First-principles data

formula; symmetry; case; functional; remark; computed band gap [eV]; measured
Ni2Si; Fm-3m; -; HSEsol; -; 0.00; Ni2Si (Pnma): band gap = 0 eV (metallic, no gap)
tetragonal Sc₂PdAg; P4/mmm; -; HSE06 hybrid DFT; -; 0.00; -
orthorhombic PbGe₅Si₂; Pmm2; -; HISS+SOC; doubtful; 0.74; -
RuCoGaGe; F-43m; -; HSE12s; -; 0.00; -
tetragonal TiSiC₂; P-4m2; at a pressure of 6 GPa; PBEsol+DMFT; -; 0.52; -
rhombohedral PbSc₂S₄; R-3m; -; sX-LDA; -; 1.38; -
wurtzite boron nitride; -; -; WC; -; 5.03; BN (phase not stated): band gap = 6.4 eV (300 K, indirect)
tetragonal ZrTiClF₅; I4mm; -; SOGGA; not the ground state; 0.00; -
full-Heusler CrCo₂In; -; with the lattice vectors of TiCo₂In; r2SCAN meta-GGA; -; 0.00; -
monoclinic ordered AlGaS₂.₅Se₀.₅; C2; -; MS-B86bl; -; 1.41; -
tetragonal Ti₂CuPd₅; I4/mmm; -1.2% equibiaxial strain in (001); HSEsol; -; 0.00; -
rhombohedral ScAlPAs; R3m; -0.5% equibiaxial strain in (11-20); DFT (PBEsol); -; 0.86; -